{"formula": "stannite Cu2HgGeS4", "sg": "I-42m", "case": "niobium incorporated on the mercury sublattice, 1/5 substitution", "xc": "r²SCAN", "substitutional energy [eV]": -0.08}
{"formula": "BaCuBiSe3", "sg": "P-1", "case": "cadmium incorporated on the copper sublattice, 1/6 substitution", "xc": "r²SCAN", "substitutional energy [eV]": 0.36}
{"formula": "LaZn3In", "sg": "C2/m", "case": "Cd substituting for Zn (4-fold site), 1 in 18", "xc": "r²SCAN", "substitutional energy [eV]": 0.06}
{"formula": "AgInSe2", "sg": "R-3m", "case": "chlorine incorporated on the selenium sublattice, 1/26 substitution", "xc": "r²SCAN", "remark": "doubtful: it includes the strain energy of another functional's geometry", "substitutional energy [eV]": -1.17}
{"formula": "L10 NiPt", "sg": "P4/mmm", "case": "gallium incorporated on the platinum sublattice, 1/16 substitution", "xc": "MACE-MPA-0 (machine-learned potential)", "substitutional energy [eV]": -0.98}
{"formula": "GeSi6C", "sg": "Amm2", "case": "bismuth incorporated on the germanium sublattice, 1/4 substitution", "xc": "GGA-PBEsol", "substitutional energy [eV]": 1.61}
{"formula": "BaSiP2O8", "sg": "C2/m", "case": "bromine incorporated on the oxygen sublattice (4-fold site), 1/24 substitution", "xc": "r2SCAN+rVV10", "substitutional energy [eV]": 5.17}
{"formula": "Ti2ZnSn", "sg": "P4/mmm", "case": "antimony incorporated on the tin sublattice, 1/8 substitution", "xc": "r²SCAN", "substitutional energy [eV]": -0.15}
{"formula": "Ti5NbC3", "sg": "C2/m", "case": "silver incorporated on the titanium sublattice (site 2 of 4), 1/20 substitution", "xc": "PET-OMat-S (machine-learned potential)", "substitutional energy [eV]": 3.29}
{"formula": "Ge4SeTe3", "sg": "Cm", "case": "P substituting for Se, 1 in 4", "xc": "N12", "substitutional energy [eV]": 0.87}
{"formula": "CdSn7O8", "sg": "P4mm", "case": "antimony incorporated on the tin sublattice (site 1 of 7), 1/14 substitution", "xc": "r2SCAN+rVV10", "substitutional energy [eV]": 1.19}
{"formula": "Zr5P2Se4", "sg": "C2/m", "case": "Sc substituting for Zr (site 1 of 3), 1 in 15", "xc": "rVV10", "substitutional energy [eV]": -0.65}
{"formula": "β-HfMo2O8", "sg": "C2/c", "case": "V substituting for Mo, 1 in 8", "xc": "AM05", "remark": "doubtful: it includes the strain energy of another functional's geometry", "substitutional energy [eV]": 1.05}
{"formula": "AgCuSn", "sg": "F-43m", "case": "In substituting for Ag, 1 in 8", "xc": "GGA-PBEsol", "substitutional energy [eV]": -0.38}
{"formula": "TiTaC2", "sg": "P4mm", "case": "lead incorporated on the tantalum sublattice (site 1 of 3), 1/12 substitution", "xc": "HSE", "substitutional energy [eV]": 9.21}
{"formula": "PdZn8", "sg": "I4/mmm", "case": "magnesium incorporated on the zinc sublattice (next to 2 Pd and 10 Zn), 1/24 substitution", "xc": "SevenNet-0 (machine-learned potential)", "substitutional energy [eV]": -0.28}
{"formula": "Ta2GaC MAX phase", "sg": "P63/mmc", "case": "Lu substituting for Ta, 1 in 16", "xc": "GGA-PBEsol", "substitutional energy [eV]": -0.07}
{"formula": "rutile-type RuO2", "case": "calcium incorporated on the ruthenium sublattice, 1/8 substitution", "xc": "r²SCAN", "substitutional energy [eV]": -3.00}
{"formula": "Cu2Sn", "sg": "P4/nmm", "case": "indium incorporated on the tin sublattice, 1/8 substitution", "xc": "r2SCAN+SOC", "remark": "doubtful: it includes the strain energy of another functional's geometry", "substitutional energy [eV]": 0.00}
{"formula": "CuCo2As2O8", "sg": "P-1", "case": "phosphorus incorporated on the arsenic sublattice, 1/8 substitution", "xc": "GGA-PBEsol", "substitutional energy [eV]": -3.62}
{"formula": "Ca2TeF2", "sg": "I4/mmm", "case": "silver incorporated on the calcium sublattice, 1/10 substitution", "xc": "rMS-RPBEl", "remark": "doubtful: it includes the strain energy of another functional's geometry", "substitutional energy [eV]": 4.14}
{"formula": "Ba3Cu4P4", "sg": "P-3m1", "case": "strontium incorporated on the barium sublattice (site 2 of 2), 1/9 substitution", "xc": "vdW-DF3-opt2", "remark": "doubtful: it includes the strain energy of another functional's geometry", "substitutional energy [eV]": -0.15}
{"formula": "MnCoGa2", "sg": "P4/mmm", "case": "nickel incorporated on the cobalt sublattice, 1/8 substitution", "xc": "BEEF-vdW", "remark": "doubtful: it includes the strain energy of another functional's geometry", "substitutional energy [eV]": -0.28}
{"formula": "K2CaCdSb2", "sg": "P-4m2", "case": "bismuth incorporated on the cadmium sublattice, 1/4 substitution", "xc": "AM05", "remark": "doubtful: it includes the strain energy of another functional's geometry", "substitutional energy [eV]": 1.10}
{"formula": "La2CoCuC", "sg": "P4/mmm", "case": "platinum incorporated on the copper sublattice, 1/6 substitution", "xc": "PET-MAD-S 1.6 (machine-learned potential)", "substitutional energy [eV]": -2.02}
{"formula": "Ba2ZrTiO6", "sg": "P4mm", "case": "niobium incorporated on the zirconium sublattice, 1/4 substitution", "xc": "r2SCAN+D3(BJ)", "substitutional energy [eV]": 2.52}
{"formula": "K2LiAlH6", "sg": "Fm-3m", "case": "Ba substituting for K, 1 in 8", "xc": "vdW-DF3-opt2", "remark": "doubtful", "substitutional energy [eV]": 0.19}
{"formula": "EuAu5", "sg": "P6/mmm", "case": "lutetium incorporated on the europium sublattice, 1/6 substitution", "xc": "GGA-PBEsol", "substitutional energy [eV]": 0.79}
{"formula": "CrIr3", "sg": "Pm-3m", "case": "tantalum incorporated on the iridium sublattice, 1/24 substitution", "xc": "BEEF-vdW", "remark": "doubtful: it includes the strain energy of another functional's geometry", "substitutional energy [eV]": -0.36}
{"formula": "SnGe3SeTe3", "sg": "Cm", "case": "bismuth incorporated on the germanium sublattice (site 3 of 3), 1/18 substitution", "xc": "r2SCAN+SOC", "remark": "doubtful: it includes the strain energy of another functional's geometry", "substitutional energy [eV]": 0.26}
{"formula": "W3MoS5Te3", "sg": "Pm", "case": "Cl substituting for S (site 4 of 5), 1 in 10", "xc": "r2SCAN+D3(BJ)", "substitutional energy [eV]": 1.18}
{"formula": "Pd4Ga3Ge", "sg": "R3", "case": "lead incorporated on the gallium sublattice, 1/12 substitution", "xc": "BEEF-vdW", "remark": "doubtful: it includes the strain energy of another functional's geometry", "substitutional energy [eV]": 1.50}